Simulation summary

r2SCAN+rVV10 run on amorphous Al2O3 with 7.2×10¹⁴ F atoms/cm², reaction Al* + F* + Ga(NMe2)3(g) → Al(NMe2)* + GaF(NMe2)2(g) at a top Al atom (originally bonded to 2 O and 2 F), 1.11 nm² cell (remark: not checked against measurements; one patch of a glass that a learned potential made; the surface is metastable, as it has a lower form) finished: ΔE_uptake of the ligand = 0.26 eV